Calculated properties

crystal & symmetry & functional & result \\
\hline
C$_{11}$H$_{22}$INO$_{2}$ & P2$_{1}$ & r²SCAN+rVV10 & N-site V$_{zz}$ -0.30 ×10²¹ V/m²; asymmetry parameter η of the N EFG tensor 0.70; abs(C$_{Q}$) for N 0.149 MHz; highest nuclear quadrupole resonance frequency of nitrogen 0.138 MHz; I-site V$_{zz}$ -7.39 ×10²¹ V/m²; asymmetry parameter η of the I EFG tensor 0.46 \\
Ag3Ga6Al & P-3m1 & r2SCAN meta-GGA & Al-site V$_{zz}$ -1.05 ×10²¹ V/m²; asymmetry parameter η of the Al EFG tensor 0.00; abs(C$_{Q}$) for Al 3.71 MHz; highest nuclear quadrupole resonance frequency of aluminum 1.11 MHz \\
TlBi(SO$_{4}$)$_{2}$ & R$\bar{3}$ & r2SCAN meta-GGA & S-site V$_{zz}$ -3.03 ×10²¹ V/m²; asymmetry parameter η of the S EFG tensor 0.00; abs(C$_{Q}$) for S 5.09 MHz; highest nuclear quadrupole resonance frequency of sulfur 2.54 MHz \\
Cr4SnTe8 & R-3m & r²SCAN+rVV10 & Sn-site V$_{zz}$ -5.72 ×10²¹ V/m²; asymmetry parameter η of the Sn EFG tensor 0.00 \\